{"compound": "RuAl (CsCl prototype), Σ3 (111)[1-10] symmetric tilt grain boundary, Ni on Al site", "system": "site of lowest segregation energy, one solute atom per 0.62 nm²", "method": "DFT-r2SCAN", "d_min(Ni-Ru) at the Ni solute [angstrom]": 2.47, "d_min(Ni-Al) at the Ni solute [angstrom]": 3.04, "Bader charge of the Ni solute [e]": 0.04, "magnetic moment of the Ni solute (Hirshfeld) [Bohr magnetons]": 0.20, "Voronoi cell volume of the Ni solute [Å³]": 14.0}